Simulation summary

When A15 V3Ir (+3% uniaxial deformation along [001], cell otherwise fixed) is calculated with r2SCAN+SOC, the density of states within about 0.2 eV of the Fermi level is 0.547 states/eV per atom, the energy relative to the unstrained cell is 17.12 meV/atom and the uniaxial stress, positive in tension is 13.11 GPa. When triclinic AgAl5 (P-1, #2) is calculated with r2SCAN, the density of states within about 0.2 eV of the Fermi level is 0.310 states/eV per atom. We ran r2SCAN on δ-Pd2Al3 (P-3m1, #164) (-1% (11-20) biaxial strain) and found that its density of states within about 0.2 eV of the Fermi level is 0.215 states/eV per atom, its energy relative to the unstrained cell is 2.819 meV/atom and its mean in-plane stress, positive in tension is -2.862 GPa. When orthorhombic MnPd2PtO6 (Cmmm, #65) (+0.75% (001) biaxial strain) is calculated with WC, the density of states within about 0.2 eV of the Fermi level is 0.400 states/eV per atom, the spin polarisation near the Fermi level is -29.03 % and the largest spin moment on one atom is 4.066 μB.